Q: What does HSE06+SOC give for MgS0.6875Se0.0625Te0.25/CdS0.8125Se0.1875 on InP(001)?
A: The CBO (CdS₀.₈₁₂₅Se₀.₁₈₇₅ − MgS₀.₆₈₇₅Se₀.₀₆₂₅Te₀.₂₅) is -1.371 eV, the VBO (MgS₀.₆₈₇₅Se₀.₀₆₂₅Te₀.₂₅ − CdS₀.₈₁₂₅Se₀.₁₈₇₅) is 0.192 eV, the computed energy gap of MgS₀.₆₈₇₅Se₀.₀₆₂₅Te₀.₂₅ is 3.084 eV and the computed energy gap of CdS₀.₈₁₂₅Se₀.₁₈₇₅ is 1.905 eV.

Q: What does HSE06+SOC give for an AlₓGa₁₋ₓN (x = 0.0625)/InₓAl₁₋ₓN (x = 0.0625) heterostructure on GaN(0001)?
A: The CBO (In₀.₀₆₂₅Al₀.₉₃₇₅N − Al₀.₀₆₂₅Ga₀.₉₃₇₅N) is 0.897 eV, the computed energy gap of Al₀.₀₆₂₅Ga₀.₉₃₇₅N is 3.346 eV and the computed energy gap of In₀.₀₆₂₅Al₀.₉₃₇₅N is 4.718 eV.

Q: What does HSE06+SOC give for a GaAs/In₀.₅Al₀.₅As₀.₀₆₂₅P₀.₉₃₇₅ heterostructure on GaAs(001)?
A: The CBO (In₀.₅Al₀.₅As₀.₀₆₂₅P₀.₉₃₇₅ − GaAs) is 0.160 eV, the VBO (GaAs − In₀.₅Al₀.₅As₀.₀₆₂₅P₀.₉₃₇₅) is 0.711 eV, the computed energy gap of GaAs is 1.304 eV and the computed energy gap of In₀.₅Al₀.₅As₀.₀₆₂₅P₀.₉₃₇₅ is 2.175 eV.

Task: estimate the HSE06+SOC result for an InAs/ZnSe₁₋ₓTeₓ (x = 0.9375) heterostructure on InAs(110) (remark: this method failed a lab check: barrier for electrons).
Answer: CBO (ZnSe₀.₀₆₂₅Te₀.₉₃₇₅ − InAs) 1.429 eV

Q: What does a dielectric-dependent hybrid+SOC give for Y0.5Bi0.5GaO3/KNb0.75Sb0.25O3 on PbTiO3(001) (remark: this method failed a lab check: barrier for electrons)?
A: The CBO (KNb₀.₇₅Sb₀.₂₅O₃ − Y₀.₅Bi₀.₅GaO₃) is -1.973 eV.

Task: estimate the HSE06+SOC result for a Cd₀.₆₈₇₅Mg₀.₃₁₂₅S₀.₇₅Se₀.₂₅/MgSe heterostructure on InP(001).
Answer: CBO (MgSe − Cd₀.₆₈₇₅Mg₀.₃₁₂₅S₀.₇₅Se₀.₂₅) 0.905 eV, VBO (Cd₀.₆₈₇₅Mg₀.₃₁₂₅S₀.₇₅Se₀.₂₅ − MgSe) 0.208 eV, computed energy gap of Cd₀.₆₈₇₅Mg₀.₃₁₂₅S₀.₇₅Se₀.₂₅ 2.410 eV and computed energy gap of MgSe 3.524 eV

Q: What does a dielectric-dependent hybrid+SOC give for a SrHfO₃/BaSnO₃ heterostructure on SrHfO₃(001) (remark: this method failed a lab check: barrier for electrons)?
A: The CBO (BaSnO₃ − SrHfO₃) is -3.248 eV.

Task: estimate the HSE06+SOC result for an AlₓGa₁₋ₓAs (x = 0.4375)/Zn₀.₈₁₂₅Cd₀.₁₂₅Mg₀.₀₆₂₅S₀.₁₂₅Se₀.₈₇₅ heterostructure on Ge(110) (remark: this method failed a lab check: barrier for electrons).
Answer: CBO (Zn₀.₈₁₂₅Cd₀.₁₂₅Mg₀.₀₆₂₅S₀.₁₂₅Se₀.₈₇₅ − Al₀.₄₃₇₅Ga₀.₅₆₂₅As) -0.468 eV

Task: estimate the HSE06+SOC result for an InAs₁₋ₓPₓ (x = 0.8125)/InₓGa₁₋ₓP (x = 0.8125) heterostructure on InP(110).
Answer: CBO (In₀.₈₁₂₅Ga₀.₁₈₇₅P − InAs₀.₁₈₇₅P₀.₈₁₂₅) 0.034 eV, VBO (InAs₀.₁₈₇₅P₀.₈₁₂₅ − In₀.₈₁₂₅Ga₀.₁₈₇₅P) 0.095 eV, computed energy gap of InAs₀.₁₈₇₅P₀.₈₁₂₅ 1.180 eV and computed energy gap of In₀.₈₁₂₅Ga₀.₁₈₇₅P 1.310 eV

Task: estimate the a dielectric-dependent hybrid+SOC result for β-Ga2O3/β-Al0.25In0.25Ga1.5O3 on β-Al0.25In0.25Ga1.5O3(010).
Answer: CBO (β-Al₀.₂₅In₀.₂₅Ga₁.₅O₃ − β-Ga₂O₃) 0.024 eV, computed energy gap of β-Ga₂O₃ 4.925 eV and computed energy gap of β-Al₀.₂₅In₀.₂₅Ga₁.₅O₃ 4.944 eV

Task: estimate the HSE06+SOC result for an In₀.₇₅Al₀.₂₅As₀.₁₂₅Sb₀.₈₇₅/InSb heterostructure on InSb(001).
Answer: CBO (InSb − In₀.₇₅Al₀.₂₅As₀.₁₂₅Sb₀.₈₇₅) -0.085 eV, VBO (In₀.₇₅Al₀.₂₅As₀.₁₂₅Sb₀.₈₇₅ − InSb) -0.050 eV, computed energy gap of In₀.₇₅Al₀.₂₅As₀.₁₂₅Sb₀.₈₇₅ 0.212 eV and computed energy gap of InSb 0.077 eV

Task: estimate the HSE06+SOC result for an In₀.₂₅Al₀.₇₅As₀.₆₂₅P₀.₃₇₅/GaAs heterostructure on GaAs(001).
Answer: CBO (GaAs − In₀.₂₅Al₀.₇₅As₀.₆₂₅P₀.₃₇₅) -0.147 eV, VBO (In₀.₂₅Al₀.₇₅As₀.₆₂₅P₀.₃₇₅ − GaAs) -0.522 eV, computed energy gap of In₀.₂₅Al₀.₇₅As₀.₆₂₅P₀.₃₇₅ 1.973 eV and computed energy gap of GaAs 1.304 eV